DFT results

When AlSrF6 (Fm-3m) (+3.6% biaxial strain in the (001) plane, other dimensions held) is calculated with GGA-PBEsol, the DOS within ~0.2 eV of EF is 1.741 states/eV per atom, the strain energy Es is 17.64 meV per atom and the average in-plane stress (σxx + σyy)/2 (tensile > 0) is 3.667 GPa.